First-principles data

When a polar tetragonal (P4mm) PbTiO3(001) slab between the (001) faces of two short-circuited gold electrodes (film thickness 17 cation layers, ending in TiO2, Au (fcc) electrodes matched to the film's in-plane lattice, ideal abrupt monodomain model) is calculated with RPBE on r2SCAN+rVV10 geometries (remark: not checked against measurements; the electrode is strained by up to 5.7%; sensitive to the k-mesh; a band edge is near the Fermi level in r2SCAN+rVV10, so carriers may spill into the film), the out-of-plane electric field in the film (negative if it opposes the polarization) is -2.6 MV/cm.
We ran TASK on r2SCAN+rVV10 geometries on a shorted capacitor of monoclinic (P21/c) Hf0.5Zr0.5O2 (001) between Ta-ended TaN(111) electrodes (8 cation planes thick, ordered alloy, clamped to the polar phase's lattice, twofold axis a along the polar phase's long axis, rock-salt TaN strained to fit the film, abrupt single-domain model) (remark: not checked against measurements) and found that its out-of-plane electric field in the film (magnitude) is 0.0 MV/cm.
We ran TASK on r2SCAN+rVV10 geometries on a polar tetragonal (P4mm) PbZr0.5Ti0.5O3(001) slab between the (001) faces of two short-circuited rhodium electrodes (16 cation planes thick, ending in (Zr,Ti)O2 below and PbO above, ordered alloy, fcc Rh strained to fit the film, single domain, polarized away from the top interface) (remark: not checked against measurements; the electrode is strained by up to 6.0%; an interface reacted) and found that its out-of-plane electric field in the film (negative if it opposes the polarization) is -1.4 MV/cm.
When a short-circuited Ir(111)/Hf0.5Zr0.5O2(111)/Ir(111) capacitor with the film in the ferroelectric Pca2_1 phase (6 cation planes thick, ordered alloy, fcc Ir strained to fit the film, abrupt single-domain model, polarization counted from cubic fluorite, with 1/2 O removed for each outermost cation at its top interface, polarized away from the top interface) is calculated with PBEsol on r2SCAN+rVV10 geometries (remark: not checked against measurements), the out-of-plane electric field in the film (negative if it opposes the polarization) is 1.7 MV/cm.